the gas-phase ligand exchange BF3 + BCl3 → BClF2 + BCl2F / ωB97X-D3(BJ) / molar entropy of the transition structure for elementary step 2 of 2 on the singlet PES relative to the separated reactants (298 K, 1 bar) -160.1 J/(mol K) / zero-point energy contribution to the transition-state enthalpy relative to the separated reactants (singlet pathway, step 2 of 2) 0.0 kJ mol⁻¹